Crystal, Space group, Case, Functional, Result
wurtzite indium antimonide, -, +1.6% [1-100] uniaxial strain, GGA-PBE, strain energy Es 1.174 meV atom⁻¹; uniaxial tensile stress (negative in compression) 0.835 GPa
ZrSnSe4, -, "sheet, +2% uniaxial strain in its plane, at right angles to a shortest lattice vector", PET-OMat-S (machine-learned potential), strain energy Es 2.354 meV atom⁻¹; uniaxial stress as force per unit width (positive for tension) 0.876 N/m
monoclinic CoAsP, No. 4, (001)-plane biaxial strain: -1.2%, PET-OMat-S (machine-learned potential), "strain energy Es 4.615 meV atom⁻¹; average in-plane normal stress (+ tensile, − compressive) -4.336 GPa"
orthorhombic RhTe2 (rhodium ditelluride), No. 58, +0.5% [010] uniaxial strain, PET-OMat-S (machine-learned potential), strain energy Es 0.180 meV atom⁻¹; uniaxial tensile stress (negative in compression) 0.488 GPa